First-principles data

## α-cristobalite SiO2(101) with 4.9 single silanols per nm², band of the rock of CH3 bonded to C (mixed with the skeletal bend at C bonded to three C and N; the 4th highest in wavenumber of 4 such; one mode per cell) at the reacting site after the step O-H* + Mo(NtBu)2(NMe2)2 → O-Mo(NtBu)2(NMe2)* + HNMe2, 1.6 nm² cell
DFT (PBEsol) results
remark: not checked against measurements; the product may have lower forms; less sure, as it couples to atoms that were held
infrared intensity (per cell, field normal to the surface): 0.6 km/mol

## Si(001)-2×1 surface without adsorbates, band of the twist of SiH2 bonded to C and Si (one mode per cell) at the reacting site after the step Si2H6(g) → Si2H5* + H* (at the two atoms of one dimer (bare Si and bare C)), cell covering 2.4 square nanometres
rev-vdW-DF2 results
remark: not checked against measurements; the product may have lower forms
infrared intensity (per cell, field normal to the surface): 1.0 km/mol